Computed values

formula; symmetry; case; theory; remark; result; experiment
cubic GeHfO4; F-43m; -; r²SCAN+D3(BJ)-ATM; -; static dielectric constant ε0 4; -
monoclinic SiO2; C2; ε = -3% along [010], all other strain components zero; PBE+D3(BJ); -; effective mass of electrons 0.58 mₑ; SiO2 (amorphous): electron mass 0.5 m_e (film, tunnelling effective mass, thermally grown thin oxide, Fowler-Nordheim tunnelling)
monoclinic Pt7PdGeSi7; Pm; -; DFT-r2SCAN; -; DOS within ~0.4 eV of EF 0.256 states/eV per atom; -
GeBiSbTe4; -; 2D form, +0.5% in-plane biaxial strain; HSE06@PBE; doubtful; ionization potential 5.3 eV; -